When AcCd2 (P6/mmm) is calculated with r2SCAN, the density is 8.36 g/cm³, the cohesive energy is 2.27 eV/atom and the states at Fermi level is 0.928 per eV per atom.